Simulation summary

crystal, symmetry, case, method, remark, result
gas-phase ion-pair formation e⁻ + SnHEt → SnEt⁺ + H⁻ + e⁻, -, -, CCSD(T)//ωB97X-D3(BJ), not checked against measurements, thermochemical threshold at 0 K 8.60 eV
(101̄0)-oriented wurtzite ZnO with 0.7 HBr/nm² adsorbed on a previously adsorbate-free surface, -, 1.34 nm² surface cell, r2SCAN+rVV10, from a provisional projection, mean Br-Zn ICOHP for added Br bonded to 2 Zn -1.58 eV; ICOBI_avg (Br–Zn) for added Br with 2 Br–Zn bonds 0.28
Si(110) surface with all other sites capped by H, -, "band of the Si-Si stretch of SiH3 bonded to Si (mixed with the motion of the slab's own bonds; Si-Si stretch of SiH2 bonded to two Si; one mode per cell) at the reacting site before the step Si2H5* → SiH* + SiH4(g) (at two bonded surface atoms (Si-Si2H5 and Si-H)), cell area 1.3 nm²", rev-vdW-DF2, -, average length of the stretching bonds 2.351 Å
reaction Ru(PhEt)(chd)* → Ru(PhEt)* + chd* on Ru(0001), -, "PhEt: ethylbenzene, chd: 1,3-cyclohexadiene", harmonic transition-state theory on optB88-vdW//rev-vdW-DF2, "the same calculation in rev-vdW-DF2 missed its lab check on barriers; the path may rise further; only an estimate, as no saddle converged", "log10 k_f(200 °C) in s⁻¹ -3.5; log10 k_f(300 °C) in s⁻¹ -0.5; log10 k_f(400 °C) in s⁻¹ 1.5; log10 of the reverse rate constant in s⁻¹ at 300 °C, per site at unit coverages -20.7; base-10 logarithm of the reactive sticking coefficient at 300 °C -2.3"
m-hafnium dioxide, -, "Ir_Hf, total magnetic moment 3 μB for q = +2 and 2 μB for q = +1, metastable configuration at q = +1", hybrid DFT (HSE06), "the spin is unsure; the host also self-traps holes; such barriers missed their lab check, and real ones can be far lower", "classical hole-capture energy barrier from the crossing of the configuration-coordinate curves, initial charge +1 0.01 eV; Marcus barrier for hole capture in charge state +1 0.00 eV"
SnCdCa, P6̄2m, r²SCAN geometry, hybrid DFT (HSE06), "its Fermi surface is small, so slight doping could change this greatly", "ballistic-limit conductance per cross-sectional area, current crossing the (0001) plane 0.0318 ×10¹⁵ S/m²; ballistic-limit conductance per cross-sectional area, current crossing the (101̄0) plane 0.0427 ×10¹⁵ S/m²; ballistic-limit conductance per cross-sectional area, current crossing the (112̄0) plane 0.0434 ×10¹⁵ S/m²; ballistic-limit conductance per cross-sectional area, current crossing the (101̄1) plane 0.0386 ×10¹⁵ S/m²"
amorphous In-Zn oxide (In:Zn = 1:1), -, "Zn atom (bonded to 4 O at 1.95 to 2.04 Å), defect-free, quenched sample 3", LAK on r2SCAN geometries, such values missed their lab check; a learned potential made the glass, nuclear quadrupole coupling constant C_Q of ⁶⁷Zn 17.1 MHz
am-InGaZnO₄, -, "O atom (neighbours Zn at 2.04 Å (which has 4 O), In at 2.08 Å (5 O), Zn at 2.09 Å (4 O), In at 2.11 Å (5 O); 2.75 Å from the defect) at an O vacancy (charge 0; the missing O was bonded to 2 In and 1 Zn; nearest metals Zn at 1.7 Å, In at 1.8 Å, In at 2.2 Å, Zn at 2.7 Å and Zn at 3.1 Å)", DFT (r2SCAN), not checked against measurements; a learned potential made the glass; with the core hole its sign may differ, "O 1s BE shift (initial state only) vs. mean O BE of the defect-free film -0.09 eV; O 1s BE shift (initial state only, same atom, defective minus pristine) 0.34 eV"